KTiO3 (C2/m); HSE06 hybrid DFT (remark: without LO-TO splitting); top zone-centre optical mode: 970 cm-1
Cd3 Hg2 Mg1 S6 (P3m1), uniaxial strain ∥ [11-20]: +1.6%, transverse dimensions constant; PBEsol+D3; computed direct band gap: 0.317 eV